DFT results

When silver replacing manganese (next to 4 Al and 4 Mn) in Mn2CoAl in F-43m (12.5% Ag doping) is calculated with r2SCAN+rVV10, the cell spin magnetic moment is 30 μB and the largest on-site spin moment is 3.689 μB.
When a neutral Mg vacancy (site 3 of 3) in Mg3GaAlN4 in Cc (36-atom cell) is calculated with r2SCAN0 (remark: doubtful), the cell spin magnetic moment is 2 μB.
When phosphorus replacing sulfur (next to 4 Cd) in ordered Cd0.5Zn0.5S in Pmm2 (1 in every 12 substituted) is calculated with r²SCAN (remark: doubtful: the moment doesn't fit the electron count, so bands are partly filled on this k-mesh), the cell spin magnetic moment is 0.776 μB and the largest on-site spin moment is 0.189 μB.
When tantalum replacing molybdenum in SrMoO4 in P2_1/c (1 in every 4 substituted) is calculated with r²SCAN, the cell spin magnetic moment is 1 μB and the largest on-site spin moment is 0.705 μB.
We ran HSE06+D3(BJ) on sulfur replacing selenium (site 1 of 4) in VSe2 in P-6m2 (1 in every 24 substituted) and found that its cell spin magnetic moment is 12 μB and its largest on-site spin moment is 1.349 μB.
We ran PBEsol on nitrogen replacing oxygen in AgZn2AlO4 in I-42m (1 in every 20 substituted) and found that its cell spin magnetic moment is 1 μB and its largest on-site spin moment is 0.278 μB.
We ran PBEsol on cadmium replacing manganese in H2MnPCO6 in C2/m (1 in every 4 substituted) and found that its cell spin magnetic moment is 15 μB and its largest on-site spin moment is 4.327 μB.
When Cr9Li2Si16 in P1 (dopants close together) is calculated with r²SCAN, the cell spin magnetic moment is 6 μB, the largest on-site spin moment is 1.353 μB and the pair interaction energy E_int (negative values indicate attraction) is 0.027 eV.